SevenNet-l3i5 (machine-learned potential) run on Nb₂BiNaO₆ (space group Fm-3m) finished: bulk modulus = 167 GPa
PET-MAD-S 1.6 (machine-learned potential) run on Ga₉ScLu₂ (space group P-3m1) finished: bulk modulus = 73 GPa
DFT-PBEsol run on L12 Ni₃Pd (space group Pm-3m) finished: bulk modulus = 216 GPa
DFT-PBE run on In₂AsSb (space group P-4m2) finished: bulk modulus = 43 GPa